Computed values

Si(100)(2×1) with two F atoms per dimer (one on each Si), etch step (*Si)2SiF2 + Cl2(g) → (*Si)SiClF2 + *SiCl (Cl2 breaking the Si-Si back bond; once the site has reacted with 1 F2), A_cell = 1.18 nm² by HSE06-D3(BJ)//r2SCAN+rVV10 with a CCSD(T) cluster correction (remark: not checked against measurements; the molecule's second half may instead land elsewhere or escape) => ΔE (separated reactants → product) -2.51 eV
H interstitial in an amorphous In-Sn mixed oxide (In:Sn = 1:1 by moles of metal), charge state -1, H bonded to two In atoms (1.86 and 1.91 Å), closest O 2.46 Å away from H by r2SCAN (remark: a learned potential made the glass; this method's wavenumbers just missed their lab check) => highest-frequency H vibrational mode (harmonic) 1513 cm⁻¹, net charge on H by Bader partitioning -0.42 e